Calculated properties

At the DFT (PBEsol) level, the (112̄0) facet of NiCu₂Al [R3m, rhombohedral] (6.5-Å-thick slab) shows a density of states within about 0.2 eV of the Fermi level of 0.611 states/eV per atom.